DFT results

Within DFT-r2SCAN, cubic Laves phase Pd2Ca is found to have a shortest Pd–Pd distance of 2.71 angstrom and a nearest-neighbour Ca–Pd distance of 3.18 angstrom.
CaFeRuB2 (I-4m2) was studied in DFT-r2SCAN, where its Ru-site V_zz equals 10.8 ×10²¹ V/m², its EFG asymmetry (Ru) equals 0.00, its Ru NQCC (absolute value) equals 121 MHz, its highest zero-field quadrupole resonance frequency of the Ru nuclei equals 36.2 MHz, its B-site V_zz equals 1.52 ×10²¹ V/m² and its EFG asymmetry (B) equals 0.23.